First-principles data

Compound, Space group, expt., Functional, Result
CaAuAgIn, F-43m, -, PET-OMAD-S (machine-learned potential), longitudinal speed of sound in a polycrystal 3.230 km/s; transverse speed of sound in a polycrystal 1.504 km/s; elastic Debye temperature 184.2 K
InGa4Sb3As2, R3m, -, PET-OMAD-S (machine-learned potential), volume 27.3 Å³ per atom
Ta2NiIrPt2Zn2, C222, -, r²SCAN+rVV10, density of states within about 0.4 eV of the Fermi level 0.485 states/eV per atom
MoSe2, R-3m, MoSe2 (P63/mmc): density 6.9 g/cm³, rVV10, density 6.695 g/cm³; mean distance to the nearest neighbour 2.588 Å; lattice constant a 3.333 Å; lattice constant c 19.64 Å; mean distance from the Mo site to its 6 nearest neighbours 2.588 Å